Calculated properties

At the RPBE//rev-vdW-DF2 level, TaCl$_5$ adsorbed on the N(CH$_3$)$_2$-precovered Si-terminated TaSi$_2$(10-12) surface (3.9 N(CH$_3$)$_2$/nm²) (1.53 nm² surface supercell) (remark: the same calculation in rev-vdW-DF2 missed its lab check on clean surfaces; it binds differently on the clean surface) shows a change in adsorption energy from the clean surface (positive if weaker) of 0.39 eV.